Calculated properties

We ran DFT-r2SCAN on CsPt2Cd3 in Cmcm and found that its net magnetization is 0.00 μB/atom.
When Ag4Sn7Se16 in R-3m is calculated with r2SCAN+rVV10, the net magnetization is 0.00 μB/atom.